DFT results

Formula & Symmetry & System & Method & Remark & Result \\
\hline
AuAgCo2In2 & No. 156 & - & PBEsol+SOC & - & magnetization M 0.35 μB per atom \\
CuC2N3 (copper(I) dicyanamide) & No. 63 & applied [001]–[100] shear of +1.2% & HSE06+D3(BJ) & doubtful & hole effective mass (harmonic mean over directions) 1.050 m0 \\
Mn3NbHg8 & No. 156 & at 10 GPa & r²SCAN & - & D(E) averaged from about 0.4 eV below to about 0.4 eV above EF 0.386 states/eV per atom; spin polarization around the Fermi energy -10.85 %; maximum spin magnetic moment on a single atom 4.270 μB \\
Ca8Ni3Pt & No. 6 & - & PET-OMat-S (machine-learned potential) & - & isotropic shear modulus μ (Hill approximation) 14.31 GPa; modulus of elasticity (Hill average) 36.11 GPa; Poisson's ratio (Voigt–Reuss–Hill average) 0.262; polycrystalline longitudinal elastic wave velocity vl 3.675 km/s; transverse sound velocity vt of the polycrystalline aggregate 2.087 km/s; θD from the mean sound velocity 224.5 K \\
CaMg2AgSi & No. 107 & - & r²SCAN & - & ΔHf -0.30 eV per atom \\
SrPt2SbGe & P4/nmm & - & GGA-PBEsol & - & V/N 21.1 A^3/atom \\
MgZnSe2 & No. 31 & - & GGA-PBEsol & - & configurational energy (Pmc21 ordering taken as zero) 0.029 meV/atom \\
Hf2FeN & No. 166 & - & mBEEF & - & magnetization M 0.33 μB per atom \\